Computed values

gaseous CoOCl2 | r2SCAN-D4//ωB97X-D3(BJ) | energy of the sextet relative to the quartet: 51.9 kJ/mol